First-principles data

CaGa2 (space group P63/mmc), -1% biaxial strain in the (0001) plane | PBEsol (remark: without LO-TO splitting) | maximum zone-center phonon frequency (no LO-TO splitting): 240 cm^-1
HfTaNb2Si8 (space group Imm2) | MACE-MPA-0 (machine-learned potential) (remark: without LO-TO splitting) | maximum zone-center phonon frequency (no LO-TO splitting): 406 cm^-1
HfZrO4 (space group P-4m2) | PBE (remark: without LO-TO splitting) | maximum zone-center phonon frequency (no LO-TO splitting): 637 cm^-1
InGaN2 (space group R-3m) | r2SCAN (remark: without LO-TO splitting) | maximum zone-center phonon frequency (no LO-TO splitting): 593 cm^-1